Simulation summary

compound & system & functional & remark & desorption energy of the etch product [eV] \\
\hline
fluorine-terminated m-ZrO$_{2}$($\bar{1}$11) with a F surface density of 18.0 nm⁻² & reaction Zr(CO)* + 4 F* → Zr vacancy + ZrF4(CO)(g) at a top Zr atom (originally bonded to 6 F; already out on the surface, 6.4 Å from its lattice site), restructured surface, 1.33 nm² supercell & rev-vdW-DF2//r2SCAN+rVV10 & not checked against measurements; a state may be metastable; the surface has many rebuilt forms, and lower ones may exist; the surface is metastable, as it has a lower form & 2.16 \\
MnCl2(10-14) & reaction MnH2* → Mn vacancy + MnH2(g) at a top Mn atom (originally bonded to 5 Cl), 1.58 nm² cell & RPBE//r2SCAN+rVV10 & not checked against measurements; a state may be metastable & 1.54 \\